tungsten molybdenum telluride (WMo₃Te₈) [Pm, #6], +2% biaxial strain parallel to (001)
functional: PBE+D3(BJ)
average volume per atom: 24.6 Å^3/atom

tantalum titanium carbide (Ta₂TiC₃) [P-3m1, #164], uniaxial [0001] strain of -1.2%
functional: GGA-PBE
a-axis lattice constant: 3.150 angstrom
lattice parameter c: 7.571 angstrom
D_calc: 11.38 g/cm^3
nearest-neighbor distance averaged over all atoms: 2.208 angstrom
smallest first-neighbour distance of titanium: 2.197 angstrom
longest center-to-vertex distance in the Ti coordination polyhedron: 2.197 angstrom

indium aluminum oxide (InAlO₃) [R32, #155], +1% biaxial strain parallel to (0001)
functional: revPBE+D3(BJ)
electron effective mass m*: 0.25 m0

GeTiO₄ [P-3m1, #164], 2 GPa
functional: GGA-PBEsol
theoretical energy gap: 2.88 eV